DFT results

Q: What does GGA-PBEsol give for the band of the antisymmetric C-H stretch of CH2 bonded to C and N (the lower in wavenumber of 2 such; one mode per cell) at the reacting site after the step O-H* + Hf(NEtMe)4 → O-Hf(NEtMe)3* + HNEtMe on Si(100)-(2×1) surface made up of H–Si–Si–OH dimers with all OH groups on one side of the row (simulation cell of 1.2 nm²) (remark: not checked against measurements; the product may have lower forms)?
A: The infrared intensity (per cell, field normal to the surface) is 35 km/mol.

Q: What does GGA-PBEsol give for the band of the O-H stretch of OH bonded to Si (2 modes per cell) at the reacting site before the step O-H* + GaMe3 → O-GaMe2* + CH4 on α-cristobalite SiO2(101) with 4.9 single silanols per nm² (1.6 nm² cell) (remark: not checked against measurements)?
A: The infrared intensity (per cell, field normal to the surface) is 3.4 km/mol.